| Compound | Symmetry | System | Functional | Remark | Result |
|---|---|---|---|---|---|
| Cs5SnP3 | #14 | - | DFT-r2SCAN | - | ε∞ (r2SCAN) 6.15 |
| RaLaGaTiO6 | R3 | - | r²SCANh | - | formation enthalpy -3.09 eV per atom |
| LiCaSn | P63/mmc | - | DFT-PBEsol | - | ρ 3.81 g/cm³; E_compound − E_competing phases 43 meV atom⁻¹; DOS at EF 0.50 per eV per atom |
| Ba3RuH6O | P4/mbm | - | DFT-r2SCAN | - | ρ 5.55 g/cm³; E_compound − E_competing phases 25 meV atom⁻¹; cohesive energy (E_coh) 3.68 eV per atom |
| YAlSi | #194 | - | DFT-r2SCAN | - | G 63 GPa; Young's modulus 153 GPa |
| CrKr2F10 | #166 | - | the Bethe-Salpeter equation (on r²SCAN's bands) | - | BSE-calculated electron–hole binding energy of the lowest-lying spin-singlet exciton 3.465 eV; E(first bright exciton) − E(S1) 1460 meV; E(first non-dark singlet) − E(S1) 753 meV; total oscillator strength per unit volume of the lowest-energy bright exciton 0.20 per nm³; first bright exciton's oscillator strength in its most strongly absorbed polarisation 0.3 per nm³; E(S1) − E(T1) 602.4 meV |
| Ta9Co8CuGa2Ge7 | I-4m2 | (107) surface, no spin | DFT-r2SCAN | may be polar | surface energy 2.59 J m-2 |
| Na12Bi4O11 | #8 | - | r²SCAN+rVV10 | - | bulk elastic modulus 43 GPa |